Calculated properties

FePtSb in P6̄2m; LAK; net magnetic moment μ 1.0 μB per atom